Calculated properties

## Tl2SrPuS4 (P2/m)
r²SCAN+rVV10 results
average partial charge on thallium by Bader partitioning: 0.60 e
average partial charge on strontium by Bader partitioning: 1.51 e
average partial charge on plutonium by Bader partitioning: 1.94 e
average partial charge on sulfur by Bader partitioning: -1.17 e

## monoclinic Ca$_{2}$Pt$_{2}$Zn (C2/c, monoclinic)
r2SCAN results
absorption cross section per unit volume of a small sphere in water from 400 to 700 nm: 20 μm²/μm³
absorption cross section per unit volume of a small sphere in water from 700 to 1350 nm: 7.9 μm²/μm³

## tetragonal CaTiNi$_{2}$ (P4/mmm, tetragonal)
r2SCAN results
colour parameter L*: 79
CIELAB a* (+ red, − green): -6
b* value: 16
chroma C*: 17

## orthorhombic K$_{2}$InSn$_{2}$Cl$_{7}$ (Imm2, orthorhombic)
r²SCAN+rVV10 results
electric field gradient V$_{zz}$ at K: 1.59 ×10²¹ V/m²
quadrupole asymmetry parameter for potassium: 0.46
abs(C$_{Q}$) for K: 2.33 MHz
highest pure quadrupole resonance frequency of potassium: 1.20 MHz
electric field gradient V$_{zz}$ at In: -1.14 ×10²¹ V/m²
quadrupole asymmetry parameter for indium: 0.64

## rhombohedral ThPuS$_{2}$ (R-3m, rhombohedral)
r2SCAN results
Pu-site μ$_{spin}$ magnitude (incl. SOC): 4.69 μ_B

## monoclinic Tl$_{4}$GeS$_{4}$ (Cc, monoclinic)
HSE06 results
theoretical energy band gap: 2.31 eV
experiment: Tl4GeS4 (phase not stated): band gap 2.1 eV

## monoclinic FrRbVS$_{3}$ (C2/m, monoclinic)
r²SCAN+rVV10 results
electric field gradient V$_{zz}$ at V: 5.59 ×10²¹ V/m²
quadrupole asymmetry parameter for vanadium: 0.62
abs(C$_{Q}$) for V: 7.03 MHz
highest pure quadrupole resonance frequency of vanadium: 1.45 MHz

## orthorhombic Ni$_{5}$Cu$_{2}$Al (Pbam, orthorhombic)
r2SCAN results
DOS(E$_{F}$): 0.67 per eV per atom

## monoclinic C$_{4}$H$_{11}$N$_{2}$O$_{6}$P (P2$_{1}$, monoclinic)
r²SCAN+rVV10 results
E_above_hull: 155 meV per atom
cohesive energy (E$_{coh}$): 4.42 eV atom⁻¹
D$_{calc}$: 1.63 g/cm^3

## orthorhombic Nb$_{2}$C (Pbcn, orthorhombic)
r2SCAN results
interband imaginary permittivity ε″ at 0.5 eV: 62
interband imaginary permittivity ε″ at 0.75 eV: 50
interband imaginary permittivity ε″ at 1 eV: 42
interband imaginary permittivity ε″ at 1.25 eV: 34
interband imaginary permittivity ε″ at 1.5 eV: 29
interband imaginary permittivity ε″ at 2 eV: 21

## Mn2Co2NiPtAl2 (P-4m2)
r2SCAN results
theoretical E$_{g}$^SOC: 0.00 eV

## Cs6SI2Cl2 (C2/m)
r²SCAN+rVV10 shifted to the HSE06 gap results
n(0): 1.65
high-frequency dielectric constant: 2.73
n at 589 nm: 1.70
birefringence Δn at long wavelengths: 0.024
birefringence at a wavelength of 589 nm: 0.043
direct absorption onset at α = 1 μm⁻¹: 2.78 eV

## rhombohedral Sc$_{8}$C$_{3}$O$_{4}$N (R-3m, rhombohedral)
r2SCAN results
width of the hyperbolic frequency range: 0.00 eV
average imaginary part of the interband relative permittivity (800–2500 nm): 0.40

## monoclinic Ag$_{3}$PdCl$_{6}$F$_{2}$ (C2/m, monoclinic)
HSE06 results
theoretical energy band gap: 0.18 eV

## orthorhombic Cs$_{3}$Cd$_{2}$Br$_{3}$Cl$_{4}$ (Immm, orthorhombic)
r2SCAN results
r²SCAN energy gap without spin-orbit interaction: 2.53 eV

## Li10Se4S (R-3m)
r2SCAN results
V/N: 17.4 Å³ per atom